Simulation summary

- β-Si3N4, C–P complex (C_Si–P_Si), charge 0, spin 1/2, about C1 symmetry, nucleus: P with 4 N at 1.54 to 1.69 Å, part of the defect, 3.36 Å from the atom with the most spin: HSE06 (remark: the isotropic part lacks core polarization) isotropic ³¹P hyperfine coupling constant 5.46 MHz, anisotropic part of the ³¹P hyperfine tensor, (A∥ − a_iso)/2 -0.96 MHz
- SiI3CH2CHCH2* decomposition to CH2CHCH2* + SiI3* on an Si-terminated IrSi(011) slab with axes labelled so that b < a < c: harmonic transition-state theory on r2SCAN+rVV10//rev-vdW-DF2 (remark: the same calculation in rev-vdW-DF2 missed its lab check on barriers) log10 k_f(200 °C) in s⁻¹ 3.1, log10 k_f(300 °C) in s⁻¹ 5.0, log10 k_f(400 °C) in s⁻¹ 6.4, log10 of the backward rate constant in site⁻¹ s⁻¹ at 300 °C and unit coverages -9.6, log10 of the fraction of gas-phase collisions with the surface that lead to reaction at 300 °C 0.0
- the gas-phase dissociative ionization e⁻ + BH(NMe3) → B(NMe3)⁺ + H + 2 e⁻: B2GP-PLYP-D3(BJ)//ωB97X-D3(BJ) (remark: not checked against measurements; a ground state's spin is unsure) thermochemical threshold at 0 K 8.72 eV
- Si-terminated C54 TiSi2(010) with one adsorbed O atom per cell, cut with its top layer 0.72 Å above the next (Ti) layer, 163 Å² surface cell, with a the shortest axis and c the longest: r2SCAN + Boltzmann transport (remark: this method missed its lab check on pure metals; the bare face reconstructs in this cell) complement of the specularity parameter, 1 - p (0 for specular scattering) 0.618, surface-scattering contribution to the resistivity–thickness product per surface, thick-film limit, averaged over current directions 11.96 μΩ cm nm, dρ/d(1/t) per surface in the thick-film limit, J ∥ [100] 9.96 μΩ cm nm, dρ/d(1/t) per surface in the thick-film limit, J ∥ [001] 14.03 μΩ cm nm, non-specular (diffuse) scattering cross section per defect 30.3 Å², Δ(ρt) relative to the clean surface, per defect per nm² 5.87 μΩ cm nm